DFT results

Ge1 Si4 Sn1 (Imm2) by PBE => polycrystalline longitudinal sound velocity 6.148 km s⁻¹, isotropic aggregate VS 3.707 km s⁻¹, θD from elastic constants 427.1 K
zinc-blende InSb (F-43m) by PBE (remark: doubtful: the k-mesh, or the interpolation on it, may be too coarse) => polycrystalline longitudinal sound velocity 3.328 km s⁻¹, isotropic aggregate VS 1.768 km s⁻¹, θD from elastic constants 176.6 K [experiment: longitudinal speed of sound 3.7 km/s, transverse speed of sound 1.91 km/s (293 K), Debye temperature 202.5 K (zincblende, from elastic constants, referred to 0 K)]